When a phosphorus-on-aluminum substitution (P_Al) in ordered In0.75Al0.25As [P-43m, #215] (ordered phase of the alloy) is calculated with HSE06, the nearest-neighbour distance d_NN of P (neighbour: As), charge +2 is 2.37 Å, the Δr(P) from the lattice site, q = +2 is 0.01 Å, the nearest-neighbour distance d_NN of P (neighbour: As), charge 0 is 2.36 Å and the Δr(P) from the lattice site, q = 0 is 1.38 Å.